Computed values

Crystal & Case & Theory & Electron affinity χ [eV] \\
\hline
plumbous oxide & 2D slab & hybrid DFT (HSE06) & 1.7 \\